Calculated properties

Within r2SCAN, the (0 1 1) surface plane of orthorhombic FeRuAl4 [F222] is found to have a work function φ of 4.60 eV.
The (1 1 0) surface plane of tetragonal ScHfN2 [P4/nmm] was studied in r2SCAN, where its work function φ equals 1.95 eV.